First-principles data

HSE06@PBE predicts that monoclinic Cd3ZnSe4 (Pm) has a calculated bandgap of 1.50 eV.
PET-OMat-S (machine-learned potential) gives Tl2Cu2SnS4 (Ibam) (+2.4% biaxial strain in the (100) plane, other dimensions held) a strain energy per atom of 5.025 meV per atom and an average in-plane normal stress (+ tensile, − compressive) of 1.341 GPa.
PBEsol gives hexagonal Ge4AlInN2 (P-6m2) a calculated bandgap of 0.00 eV.
PET-OMAD-S (machine-learned potential) gives hexagonal barium iodide a GH of 9.26 GPa, a Young's modulus (Voigt–Reuss–Hill average) of 24.59 GPa, an elastic constant C11 of 35.97 GPa, an elastic constant C12 of 20.73 GPa, an elastic constant C13 of 17.71 GPa and an elastic constant C33 of 30.30 GPa.
PBEsol gives FeNiSi2 (Pmn21) a length of lattice vector a of 2.929 angstrom, a b of 5.298 angstrom, a lattice parameter c of 5.972 angstrom, a mass per unit volume of 6.117 g/cm³, a mean distance to the closest neighbouring atom of 2.268 angstrom and a smallest first-neighbour distance of silicon of 2.257 angstrom.
PBE gives Tl2Al2SSe3 (P3m1) an electron effective mass m* of 0.10 m_e.
PBEsol predicts that an atomically thin sheet of BiSbSeTe2 (uniaxial ε = +1.5% along the shortest lattice translation) has an electron effective mass m* of 0.09 m_e.
PBEsol gives monoclinic HfNbTi2O8 (Cm) ((001) plane strained biaxially by -0.75%) (remark: doubtful) a near-Fermi-level density of states (DOS, window half-width ≈ 0.4 eV) of 0.341 states/eV per atom.
PBE gives cubic DyPtBi (F-43m) ((001) plane strained biaxially by -2.25%) (remark: doubtful: the cells may be in different spin or electronic states, so their differences needn't come from the stated change) a near-Fermi-level density of states (DOS, window half-width ≈ 0.2 eV) of 2.080 states/eV per atom, an average Fermi velocity of 0.761 10⁵ m/s, a spin polarization ratio near the Fermi energy of -89.04 %, a maximum local spin moment of 4.649 μ_B and a strain energy per atom of -22.90 meV per atom.
PBE+D3(BJ) predicts that orthorhombic antimony triselenide (Pnma) (uniaxially strained by -1.5% along [001], zero transverse strain) has a directional harmonic mean hole mass ⟨1/mh*⟩⁻¹ of 0.381 m_e, a strain energy per atom of 1.249 meV per atom and a tension-positive uniaxial stress of -0.978 GPa.
TPSS predicts that orthorhombic TiRuSi (Pnma) (+4.5% shear deformation between [001] and [010]) has a near-Fermi-level density of states (DOS, window half-width ≈ 0.4 eV) of 0.580 states/eV per atom, a strain energy per atom of 9.949 meV per atom and a shearing stress of 4.871 GPa.
Stillinger-Weber (force field) gives trigonal CdZn2S3 (P3m1) ((0001) plane strained biaxially by +1.6%) a strain energy per atom of 5.131 meV per atom and an average in-plane normal stress (+ tensile, − compressive) of 2.412 GPa.
GFN1-xTB (tight binding) predicts that trigonal Ga3As2P (P3m1) has an elastic constant C44 of 28.47 GPa, a Poisson's ratio (Voigt–Reuss–Hill average) of 0.278, a hardness (Vickers, empirical estimate) of 4.770 GPa, a longitudinal sound velocity vl (polycrystalline) of 4.729 km/s, a transverse wave speed cT in a polycrystalline solid of 2.621 km/s and a Debye temperature ΘD from the average sound velocity of 303.6 K.
LDA gives Hf2Mo2C3N (R3m) a formation energy of -0.77 eV/atom.
PET-MAD-S 1.6 (machine-learned potential) gives tetragonal TiNbAl6 (P4/mmm) a lowest ω_opt(Γ) (< 0 if imaginary) of 154.9 cm⁻¹.
optB88-vdW gives Mg2GaVP4 (I-4) (+1% biaxial strain in the (100) plane) a mean atomic volume of 22.9 Å^3/atom.
r2SCAN gives monoclinic TiV3O8 (P2/m) ((001) plane strained biaxially by +1%) a length of lattice vector a of 4.606 angstrom, a b of 2.897 angstrom, a lattice parameter c of 9.033 angstrom, a mass per unit volume of 4.528 g/cm³, a mean distance to the closest neighbouring atom of 1.914 angstrom and a smallest first-neighbour distance of oxygen of 1.886 angstrom.
RPBE gives cubic NbNi3 (Pm-3m) (at a pressure of 7.5 GPa) a near-Fermi-level density of states (DOS, window half-width ≈ 0.2 eV) of 1.601 states/eV per atom, an average Fermi velocity of 1.605 10⁵ m/s, a spin polarization ratio near the Fermi energy of 35.75 % and a maximum local spin moment of 0.278 μ_B.
PBEsol gives 3C-silicon carbide (F-43m) a relative energy vs. the R3m polymorph of 0.91 meV per atom.
PBE predicts that cubic CaCNi3 (Pm-3m) (remark: without LO-TO splitting) has a highest optical phonon frequency at Γ of 480 cm⁻¹.
PBE gives rhombohedral Li2BiNbO6 (R3) ((10-10) plane strained biaxially by +1%) (remark: doubtful) an electron effective mass m* of 0.79 m_e.
PET-OMat-S (machine-learned potential) predicts that hexagonal Ti6BSn2 (P-62m) has a lowest ω_opt(Γ) (< 0 if imaginary) of 111.5 cm⁻¹.
revTPSS gives tetragonal Ba2ZrTiO6 (P4/mmm) (under uniaxial strain of +3% in the [110] direction) (remark: doubtful) an electron effective mass m* of 0.70 m_e.
HSE06 predicts that monoclinic Cd4Mn2Se3Te3 (Pm) ((001) plane strained biaxially by -1.2%) has a magnetic moment per atom of 0.83 μB per atom.